Formula, Space group, System, Functional, Remark, Result
Cr2Si2O7, C2/m, "Zn substituting for Cr, 1 in 6", DFT-r2SCAN, not the ground state, calculated widest gap near the Fermi level 2.028 eV; calculated gap between filled and empty levels 0.000 eV
GaB2P2Sb, P3m1, -, DFT (LDA), doubtful: the gap is so narrow that the bands may be inverted, mean electron effective mass 0.33 m_e
ScNb2O6, P21/c, "(001)-oriented surface, t_film = 5.7 Å", SevenNet-l3i5 (machine-learned potential), -, surface energy 0.8 J/m2
Ca2BiSbO6, R-3, "W substituting for Sb, 1 in 4", TPSSh, "doubtful: the moment doesn't fit the electron count, so bands are partly filled on this k-mesh", calculated widest gap near the Fermi level 2.252 eV; calculated gap between filled and empty levels 0.000 eV; net spin moment of the cell 0.500 μB; largest spin moment on one atom 0.316 μB
WSnS2Se2, -, ultrathin sheet, DFT-r2SCAN, doubtful, work function 5.8 eV
Hf2Ge, I4/mcm, "In_Ge defect, 1 in every 8 substituted", DFT-r2SCAN, -, density of states within about 0.4 eV of the Fermi level 0.452 states/eV per atom
Pd2NiSb6, P-31m, "(11-20)-oriented surface, t_film = 13.2 Å", DFT-HSE06, -, calculated band gap 0.0 eV
Bi2Sb2S2Te3Se, Cm, -, rev-vdW-DF2, -, volume 30 Å³/atom
Cu2InBi2Se2O4, I4/mmm, "Sn_In defect, 1 in every 4 substituted", DFT-HSE06, doubtful: it includes the strain energy of another functional's geometry, substitution energy 0.2 eV
BeZn3Te4, I-42m, "(100) surface, 11.9 Å film", HISS, -, calculated smallest direct gap 1.952 eV
TiMoN, I41md, -, DFT-PBEsol, -, density of states within about 0.2 eV of the Fermi level 0.830 states/eV per atom
Mg2Pd3Sb, -, "(11-20) film, about 9 Å thick (on the ordered crystal's own axes), with Li for the outermost Mg", DFT-PBEsol, -, work function 4.3 eV
IrRh4Al5, P4/mmm, "(101)-oriented surface, t_film = 11.7 Å", DFT-r2SCAN, -, work function 3.9 eV
Hf3Ir2Au3, P-62m, -, HSEsol, doubtful, density of states within about 0.4 eV of the Fermi level 0.366 states/eV per atom
LaIrPdAs2, P4/nmm, "Sr substituting for La, 1 in 8", optB88-vdW, doubtful: it includes the strain energy of another functional's geometry, substitution energy 1.0 eV
SnNi2SeS2, C2/m, -, DFT (LDA), -, density of states within about 0.4 eV of the Fermi level 0.540 states/eV per atom
MgYPd2, P4/mmm, "neutral Y vacancy, 32-atom cell", AM05, -, density of states within about 0.4 eV of the Fermi level 0.444 states/eV per atom
beta-NaFeO2-type MgSnN2, -, "(100)-oriented surface, t_film = 5.9 Å", DFT-r2SCAN, -, electron affinity 4.3 eV
AlB3P3As, Pm, -, DSH, -, calculated widest gap near the Fermi level 0.991 eV; calculated gap between filled and empty levels 0.991 eV
Sc4GaAl3N8, Cm, "neutral H_i defect, 32-atom cell, μ_i = μ_i(pure element)", PET-OMat-S (machine-learned potential), -, formation energy 1.0 eV
ZrBi, P213, "neutral V_Zr defect, cell size N_atoms = 32", DFT-PBEsol, -, density of states within about 0.4 eV of the Fermi level 0.589 states/eV per atom
IrAl5, I4/mcm, "neutral Kr interstitial, 24-atom cell", r2SCAN-L, -, density of states within about 0.4 eV of the Fermi level 0.246 states/eV per atom
La2MnRh4Ge3, P-4m2, "neutral V_Rh defect (site 3 of 3), cell size N_atoms = 30", DFT-HSE06, not the ground state, density of states within about 0.4 eV of the Fermi level 0.420 states/eV per atom; spin polarisation near the Fermi level -2.12 %; net spin moment of the cell 12.55 μB; largest spin moment on one atom 4.350 μB
ScAuSn, P63mc, -, DFT-PBEsol, -, calculated band gap 0.0 eV
Cs2PdS2, Cmc21, "(100)-oriented surface, t_film = 7.4 Å", HSE12+SOC, -, calculated smallest direct gap 1.834 eV
orthorhombic TiPd martensite, -, -, PET-OMat-S (machine-learned potential), -, formation energy -0.5 eV/atom
Sc6As5Se, C2/m, "(010) surface, 11.5 Å film", PET-MAD-S 1.6 (machine-learned potential), -, surface energy 1.6 J/m2
FeRh4AuGa2, P4/mmm, "neutral V_Au defect, cell size N_atoms = 32", DFT-r2SCAN, doubtful: it relaxed to a cell whose proportions differ from the given one's by over 8%, density of states within about 0.4 eV of the Fermi level 0.468 states/eV per atom; spin polarisation near the Fermi level -26.76 %; net spin moment of the cell 20.81 μB; largest spin moment on one atom 3.461 μB
La8Ir5Ni, I-4, "neutral V_Ir defect (site 1 of 2), 28-atom cell, μ_i = μ_i(pure element)", PET-OMAD-S (machine-learned potential), -, formation energy 1.1 eV
BaSr3S4, P4/mmm, "(110)-oriented surface, t_film = 12.2 Å", PBEsol+D3(BJ), -, ionization energy 4.0 eV
ZrTiSe2Te2, -, "Br substituting for Te (site 4 of 4) in a sheet, 1 in 12", DFT-HSE06, -, work function 4.9 eV
SrMgPd2, R-3m, "(11-20)-oriented surface, t_film = 6.8 Å", PET-MAD-S 1.6 (machine-learned potential), -, surface energy 1.0 J/m2